Simulation summary

| Crystal | System | Method | Remark | Onset of the O K-edge absorption (where the cross-section reaches 0.25 Mb) [eV] | Centroid of the O K-edge absorption (over 528 to 548 eV) [eV] | Peak energy of the O K-edge absorption (1st of 4 peaks) [eV] | Peak energy of the O K-edge absorption (2nd of 4 peaks) [eV] | Peak energy of the O K-edge absorption (3rd of 4 peaks) [eV] | Peak energy of the O K-edge absorption (4th of 4 peaks) [eV] |
|---|---|---|---|---|---|---|---|---|---|
| reduced-density amorphous InGaZnO₄ (ρ = 5.24 g cm⁻³) | O atom (neighbours Ga at 1.82 Å (which has 4 O), Zn at 1.99 Å (5 O), In at 2.05 Å (6 O)), defect-free, quenched sample 5, 1 eV broadening, energy scale calibrated to ZnO's measured peak | r2SCAN with half a core hole | such values missed their lab check; a learned potential made the glass | 532.03 | 539.23 | 534.3 | 538.7 | 542.5 | 545.2 |